Computed values

crystal, system, method, remark, ⁶⁷Zn quadrupolar coupling constant C_Q [MHz]
amorphous InGaZnO4 of low density (4.75 g/cm³), "Zn atom (bonded to 4 O; 3.82 Å from the defect) at an O vacancy holding two H (charge 0; as two H on metals; the missing O was bonded to 2 In and 1 Ga; nearest metals Ga at 1.9 Å, In at 2.3 Å, In at 2.3 Å, In at 3.5 Å and Zn at 4.0 Å)", HSE06 on r2SCAN geometries, such values missed their lab check; a learned potential made the glass, 22.5